Calculated properties

Compound; System; Functional; μ at 1.4 Å separation [D]; μ at 1.5 Å separation [D]; μ at 1.6 Å separation [D]; μ at 1.8 Å separation [D]; μ at 2 Å separation [D]; μ at 2.2 Å separation [D]
an isolated pair of neutral Ge and Ta atoms; lowest electronic state found, positive if the Ta end is positive; scalar-relativistic r2SCAN; 1.96; 0.86; 1.44; 2.33; 2.94; 2.50